Calculated properties

cubic BAs(110) slab, 13.5 Å thick layer / GGA-PBE / γ_surf 1.46 J/m2
YPdGe (F-43m), (110) surface, 6.8 Å film / PET-MAD-S 1.6 (machine-learned potential) / γ_surf 1.23 J/m2
HfWO4 (Cmmm), (010) surface, 10.5 Å film / SevenNet-l3i5 (machine-learned potential) / γ_surf 0.95 J/m2
rhombohedral perovskite LaGaO3(11-20) slab, 11.2 Å thick layer / revPBE+D3(BJ) (remark: doubtful: it includes the strain energy of another functional's geometry) / γ_surf 1.47 J/m2
cubic Pd1 Se2(001) slab (Pa-3), 6.3 Å thick layer / GGA-PBE / γ_surf 0.18 J/m2
monoclinic Co1 Mo2 S4(010) slab (C2/m), 8.0 Å thick layer / r²SCAN / γ_surf 1.03 J/m2
tetragonal Cl1 O1 P1 Sb2(100) slab (P4/nmm), 3.9 Å thick layer / GGA-PBE (remark: doubtful: it includes the strain energy of another functional's geometry) / γ_surf 0.07 J/m2
trigonal Al2 Ca1 Pb1 Si1(11-20) slab (P3m1), 8.7 Å thick layer / GGA-PBE / γ_surf 0.54 J/m2
scheelite-type LuVO4(001) slab, 5.5 Å thick layer / MACE-MPA-0+D3(BJ) (machine-learned potential) / γ_surf 1.00 J/m2
rhombohedral Na1 S2 Y1(11-20) slab (R-3m), 8.0 Å thick layer / GGA-PBE / γ_surf 0.77 J/m2
orthorhombic Si2 Ti1 V1(010) slab (Cmmm), 6.3 Å thick layer / GGA-PBE (remark: doubtful: it includes the strain energy of another functional's geometry) / γ_surf 1.27 J/m2
monoclinic Ge3 Sn4(001) slab (C2/m), 6.1 Å thick layer / GGA-PBE (remark: doubtful: it includes the strain energy of another functional's geometry) / γ_surf 0.25 J/m2
trigonal Ni2 Pd1(11-20) slab (P-3m1), 3.9 Å thick layer / EAM (force field) / γ_surf 1.86 J/m2
monoclinic Ga1 P1 Ru2(100) slab (P2_1), 9.4 Å thick layer / GGA-PBEsol / γ_surf 2.25 J/m2
cubic Pd1 Pt3(111) slab (Pm-3m), 9.1 Å thick layer / GGA-PBE / γ_surf 1.45 J/m2
monoclinic Au9 Hg1 Sn2(100) slab (C2), 13.2 Å thick layer / PET-MAD-S 1.6 (machine-learned potential) / γ_surf 0.55 J/m2
NbP (I41md), (110) surface, 8.3 Å film / GGA-PBE / γ_surf 2.17 J/m2
thorite (ThSiO4), (110)-oriented surface, 12.6 Å thick layer / r²SCAN / γ_surf 1.26 J/m2
ZrO2 (Pca21), (100) surface, 7.9 Å film / SevenNet-0 (machine-learned potential) / γ_surf 1.00 J/m2 [experimental value: ZrO2 (phase not stated): mean surface energy 0.6 J/m²]
monoclinic Ge3 Si1 Ti2(100) slab (C2), 6.5 Å thick layer / r²SCAN (remark: doubtful: it includes the strain energy of another functional's geometry) / γ_surf 1.55 J/m2
orthorhombic Ge2 Ni1 Pd1(100) slab (Pmn2_1), 5.2 Å thick layer / PET-OMat-S (machine-learned potential) / γ_surf 1.04 J/m2
orthorhombic I1 In1(100) slab (Cmcm), 7.1 Å thick layer / PET-OMAD-S (machine-learned potential) / γ_surf 0.23 J/m2
ScIn3Te4 (I-42m), (100) surface, 4.1 Å film / LDA / γ_surf 0.27 J/m2
tetragonal Al1 Ga1 Ti2(110) slab (P4/mmm), 8.0 Å thick layer / GGA-PBE / γ_surf 1.55 J/m2
tetragonal O6 Sr2 Ti1 Zr1(100) slab (I4/m), 11.2 Å thick layer / RPBE (remark: doubtful: it includes the strain energy of another functional's geometry) / γ_surf 0.85 J/m2
orthorhombic C1 N2 Ti3(010) slab (Immm), 6.3 Å thick layer / GGA-PBEsol / γ_surf 1.59 J/m2
Ga (Cmce), (010) surface, 11.5 Å film / PET-MAD-S 1.6 (machine-learned potential) / γ_surf 1.03 J/m2 [experimental value: Ga (Cmce): mean surface energy 0.767 J/m² (283 to 293 K)]
tetragonal Au4 Mn1(110) slab (I4/m), 4.6 Å thick layer / GGA-PBEsol / γ_surf 1.34 J/m2
trigonal Al2 As1 P1(11-20) slab (P3m1), 11.9 Å thick layer / r²SCAN (remark: doubtful: it includes the strain energy of another functional's geometry) / γ_surf 0.84 J/m2
ZrTiSi2 (Pmc21), (010) surface, 15.4 Å film / GGA-PBEsol / γ_surf 2.54 J/m2
Lu (P63/mmc), (0001) surface, 16.4 Å film / WC (remark: doubtful: it includes the strain energy of another functional's geometry) / γ_surf 1.28 J/m2
TiO2(B), (110)-oriented surface, 3.6 Å thick layer / PET-MAD-S 1.6 (machine-learned potential) / γ_surf 0.69 J/m2 [experimental value: TiO2 (rutile, P42/mnm): mean surface energy 2.2 J/m² (calorimetry)]